{"formula": "Ag8Sn3", "sg": "C2/m, no. 12", "case": "point defect Ga_Sn (next to 11 Ag and 1 Sn), on 1 of 9 sublattice sites", "xc": "DFT-PBEsol", "substitution energy [eV]": 0.0}
{"formula": "Ba2BiI", "sg": "R-3m, no. 166", "case": "point defect Ca_Ba, on 1 of 14 sublattice sites", "xc": "r²SCAN+SOC", "substitution energy [eV]": 0.6}
{"formula": "AuSn3Sb2", "sg": "I4/mmm, no. 139", "case": "point defect Mg_Sn (next to 4 Au and 2 Sb), on 1 of 15 sublattice sites", "xc": "rev-vdW-DF2", "remark": "doubtful: it includes the strain energy of another functional's geometry", "substitution energy [eV]": -0.3}
{"formula": "TiMo3C2N2", "sg": "P3m1", "case": "P substituting for C (next to 3 Mo and 3 Ti), 1 in 8", "xc": "DFT-PBEsol", "substitution energy [eV]": 0.1}
{"formula": "TiO", "sg": "Pm, no. 6", "case": "point defect S_O (site 1 of 9), on 1 of 18 sublattice sites", "xc": "mBEEF", "remark": "doubtful: it includes the strain energy of another functional's geometry", "substitution energy [eV]": 4.9}
{"formula": "MgB7", "sg": "Imma, no. 74", "case": "point defect Sn_B (site 5 of 5), on 1 of 56 sublattice sites", "xc": "r²SCAN+D3(BJ)", "substitution energy [eV]": 6.8}
{"formula": "BaVO3Cl", "sg": "Pnma", "case": "N substituting for O (2-fold site), 1 in 24", "xc": "r²SCAN+D3(BJ)-ATM", "remark": "doubtful: it includes the strain energy of another functional's geometry", "substitution energy [eV]": 5.0}
{"formula": "L12 PtNi3", "sg": "Pm-3m, no. 221", "case": "point defect W_Pt, on 1 of 8 sublattice sites", "xc": "r²SCAN+rVV10", "substitution energy [eV]": 1.0}
{"formula": "MgPt8", "sg": "I4/mmm, no. 139", "case": "point defect Ag_Pt (next to 1 Mg and 11 Pt), on 1 of 24 sublattice sites", "xc": "DFT-r2SCAN", "substitution energy [eV]": 0.5}
{"formula": "cinnabar-type CdTe", "case": "point defect Pb_Cd, on 1 of 12 sublattice sites", "xc": "optB88-vdW", "remark": "doubtful: it includes the strain energy of another functional's geometry", "substitution energy [eV]": 0.1}
{"formula": "MgCd2Hg4Te7", "sg": "P1", "case": "In substituting for Hg (site 2 of 4), 1 in 8", "xc": "DFT-PBEsol", "remark": "doubtful", "substitution energy [eV]": 0.1}
{"formula": "AgAl5", "sg": "P3m1, no. 156", "case": "point defect Ge_Al (site 6 of 10), on 1 of 40 sublattice sites", "xc": "DFT-r2SCAN", "substitution energy [eV]": 0.6}
{"formula": "GaAl5P6", "sg": "P31m", "case": "Ge substituting for P (site 2 of 3), 1 in 18", "xc": "r²SCAN+D3(BJ)-ATM", "substitution energy [eV]": 2.8}
{"formula": "Zr3SSe5", "sg": "P3m1, no. 156", "case": "point defect Sn_Zr (site 1 of 3), on 1 of 12 sublattice sites", "xc": "r²SCAN+D3(BJ)", "substitution energy [eV]": 4.1}
{"formula": "GeAs2Te4", "sg": "R-3m", "case": "Sc substituting for Te (3-fold site), 1 in 16", "xc": "DFT (LDA)", "remark": "doubtful: it includes the strain energy of another functional's geometry", "substitution energy [eV]": -1.2}
{"formula": "Sc8BiSb5", "sg": "I-4, no. 82", "case": "point defect Sn_Sb (site 1 of 2), on 1 of 10 sublattice sites", "xc": "MS2", "remark": "doubtful: it includes the strain energy of another functional's geometry", "substitution energy [eV]": 0.5}
{"formula": "AgIn5Te8", "sg": "P-42m", "case": "Sb substituting for Te (next to 1 Ag and 2 In), 1 in 16", "xc": "DFT-PBEsol", "substitution energy [eV]": 0.9}
{"formula": "HfB2", "sg": "P-3m1", "case": "Al substituting for B, 1 in 36", "xc": "DFT-r2SCAN", "substitution energy [eV]": 3.8}
{"formula": "ordered CdS0.125Se0.375Te0.5", "sg": "P3m1, no. 156", "case": "point defect As_Se (site 2 of 3), on 1 of 9 sublattice sites", "xc": "DFT (LDA)", "remark": "doubtful: it includes the strain energy of another functional's geometry", "substitution energy [eV]": 1.6}
{"formula": "ScPd5Te", "sg": "P4/mmm, no. 123", "case": "point defect I_Te, on 1 of 4 sublattice sites", "xc": "DFT-PBEsol", "substitution energy [eV]": 1.1}
{"formula": "Hf3N4", "sg": "C2/m, no. 12", "case": "point defect Lu_Hf (site 2 of 2), on 1 of 12 sublattice sites", "xc": "DFT-r2SCAN", "remark": "doubtful", "substitution energy [eV]": 1.9}
{"formula": "epsilon-Fe5Al8", "case": "point defect Sn_Fe (12-fold site), on 1 of 10 sublattice sites", "xc": "r²SCAN+rVV10", "remark": "doubtful: it includes the strain energy of another functional's geometry", "substitution energy [eV]": 2.5}
{"formula": "La6SbBi5", "sg": "C2/m, no. 12", "case": "point defect Sn_Bi (site 1 of 3), on 1 of 15 sublattice sites", "xc": "SG4", "remark": "doubtful: it includes the strain energy of another functional's geometry", "substitution energy [eV]": 1.0}
{"formula": "Pt2Zn3Sn2", "sg": "P63/mmc", "case": "Mg substituting for Sn, 1 in 12", "xc": "DFT-HSE06", "substitution energy [eV]": -0.3}